Calculated properties

We ran ωB97X-D3(BJ) on gaseous SbO2⁺ (triplet, cation of: antimony dioxide) (remark: a ground state's spin is unsure) and found that its zero-point energy is 0.097 eV.